IrRhNi2Al4 (R-3m) | MACE-MPA-0 (machine-learned potential) | volume 13.0 Å³/atom
In₄GaNAs₄ (I4̄) | r2SCAN+D4 | volume 23.9 Å³/atom
Ca₃HfTi₂Ir₃Ga₃ (Imm2) | PET-OMat-S+D3(BJ) (machine-learned potential) | volume 16.6 Å³/atom
PtCu₃ (R3̄m) | r²SCAN | volume 12.7 Å³/atom